bare W(110), ordered monolayer of the thiol C6H5F9S (R-SH → RS* + ½ H2, R = 1H,1H,2H,2H-perfluorohexyl) by optB88-vdW on rev-vdW-DF2 geometries (remark: not checked against measurements; a small difference, which magnifies errors) → reaction energy per added molecule (on going from 2.36 to 2.83 per nm², negative if favourable) -2.9 eV, reaction energy per added molecule (on going from 2.83 to 3.54 per nm², negative if favourable) -2.7 eV
amorphous SiO₂ film surface with an areal OH density of 4.1/nm², inhibitor layer of (tert-butyl)(dimethylamino)dimethylsilane (bound by SiMe2(tBu)(NMe2) + H* → SiC6H15* + C2H7N), 1.45 nm² cell by HSE06-D3(BJ)//r2SCAN+rVV10 (remark: r2SCAN+rVV10 missed its lab check on layers' densities and losses; one patch of a glass that a learned potential made; the slab has a lower form) → reaction energy per added molecule (from 0 to 0.7 per nm²) -1.28 eV, reaction energy per added molecule (from 0.7 to 1.4 per nm²) -1.09 eV, reaction energy per added molecule (from 1.4 to 2.1 per nm²) -0.83 eV, reaction energy per added molecule (from 2.1 to 2.8 per nm²) -0.07 eV
bare (0001) surface of α-Al₂O₃, ordered monolayer of the amine C8H19N (R-NH2 → RNH2*, R = octyl) by BEEF-vdW on rev-vdW-DF2 geometries (remark: not checked against measurements; a small difference, which magnifies errors) → reaction energy per added molecule (on going from 2.56 to 3.41 per nm², negative if favourable) -1.4 eV, reaction energy per added molecule (on going from 3.41 to 5.11 per nm², negative if favourable) -1.0 eV
bare Cu(111), ordered monolayer of the phosphonic acid C6H7O3P (R-PO(OH)2 → RPO3H* + ½ H2, R = phenyl) by BEEF-vdW on rev-vdW-DF2 geometries (remark: not checked against measurements; a small difference, which magnifies errors) → reaction energy per added molecule (on going from 3.64 to 4.55 per nm², negative if favourable) -0.8 eV, reaction energy per added molecule (on going from 4.55 to 5.21 per nm², negative if favourable) 3.9 eV
TiN(100) (clean surface), inhibitor layer of butanoic acid (bound by nPrCOOH → C4H7O2* + ½ H2), 1.78 nm² cell by optB88-vdW//r2SCAN+rVV10 (remark: r2SCAN+rVV10 missed its lab check on layers' densities and losses; its electronic state is in doubt) → reaction energy per added molecule (from 0 to 0.6 per nm²) -2.51 eV, reaction energy per added molecule (from 0.6 to 1.1 per nm²) -2.62 eV, reaction energy per added molecule (from 1.1 to 1.7 per nm²) -2.65 eV, reaction energy per added molecule (from 1.7 to 2.2 per nm²) -2.73 eV, reaction energy per added molecule (from 2.2 to 3.4 per nm²) -2.78 eV, reaction energy per added molecule (from 3.4 to 3.9 per nm²) -2.60 eV
clean (110) surface of molybdenum, inhibitor layer of isopropanol (bound by iPrOH → C3H7O* + ½ H2), 1.54 nm² cell by rev-vdW-DF2//r2SCAN+rVV10 (remark: r2SCAN+rVV10 missed its lab check on layers' densities and losses; the full layer's count is a toss-up) → reaction energy per added molecule (from 3.3 to 3.9 per nm²) -1.47 eV, reaction energy per added molecule (from 3.9 to 4.6 per nm²) -0.58 eV
amorphous HfO₂ film surface with an areal OH density of 6.7/nm², inhibitor layer of butylamine (bound by BuNH2 + OH* → C4H10N* + H2O), 1.19 nm² cell by rev-vdW-DF2//r2SCAN+rVV10 (remark: r2SCAN+rVV10 missed its lab check on layers' densities and losses; one patch of a glass that a learned potential made) → reaction energy per added molecule (from 0 to 0.8 per nm²) 0.33 eV, reaction energy per added molecule (from 0.8 to 1.7 per nm²) 0.44 eV, reaction energy per added molecule (from 1.7 to 2.5 per nm²) 0.33 eV, reaction energy per added molecule (from 2.5 to 3.3 per nm²) 0.44 eV
clean (0001) surface of ruthenium, inhibitor layer of CF3C2H4SH (bound by CF3C2H4SH → C3H4SF3* + ½ H2), 1.57 nm² cell by rev-vdW-DF2//r2SCAN+rVV10 (remark: r2SCAN+rVV10 missed its lab check on layers' densities and losses) → reaction energy per added molecule (from 3.8 to 4.4 per nm²) -2.12 eV, reaction energy per added molecule (from 4.4 to 5.1 per nm²) -1.22 eV, reaction energy per added molecule (from 5.1 to 5.7 per nm²) -1.03 eV, reaction energy per added molecule (from 5.7 to 6.3 per nm²) 1.43 eV